According to binary-encounter-Bethe (BEB) theory on G0W0 levels//ωB97X-D3(BJ), gaseous SiMeF3 (name: trifluoro(methyl)silane) (remark: not checked against measurements) has a peak position of the electron-impact ionization cross section of 102 eV.

At the binary-encounter-Bethe (BEB) theory on Hartree-Fock orbitals with an ωB97M-V threshold level, gaseous SbCl3(NMe3) (name: trichloro(trimethylamine)antimony) (remark: not checked against measurements) shows a peak position of the electron-impact ionization cross section of 72 eV.